When Y₂C(101̄4) on top of MgGeP₂(101) is calculated with r2SCAN+rVV10 (remark: this method failed a lab check: work of separation), the ideal work of separation is 2.18 J m⁻².
When a Hf contact to GaN(0001) is calculated with DFT-r2SCAN, the interface energy per unit area is -2.72 J m⁻².
When a film of Rh(111) on ZrO₂(001) (baddeleyite type) is calculated with r2SCAN+rVV10, the interface distance d_int is 1.83 Å.
When a LaH₂ contact to InAlAs₂(110) is calculated with DFT-r2SCAN, the interface energy per unit area is -0.60 J m⁻².